trigonal Mg3RhPt2 [#164] | DFT-r2SCAN | calculated band gap with SOC 0.00 eV
cubic CrRh3S4 [#215] | DFT-r2SCAN | unscreened intraband plasma energy 2.02 eV | lowest plasmon frequency 4.64 eV | spectral width of the transmission window above the plasmon 0.00 eV | solar absorptance of an opaque sample 51 % | visible transmittance T_vis at a film thickness of 10 nm 23 % | ⟨ε2^inter⟩ (800–2500 nm) 19
monoclinic Cd3(SeO3)2Cl2 [#12] | r2SCAN + SOC | r2SCAN gap with SOC 3.50 eV
trigonal Fe2Ni [#164] | DFT-r2SCAN | Fe 3d PDOS at EF (states/eV/Fe atom) 0.84 | Ni 3d PDOS at EF (states/eV/Ni atom) 0.90